Compound  System  Functional  VBM depth below vacuum [eV]
Zr2S2SeTe  nanosheet  PBE  4.98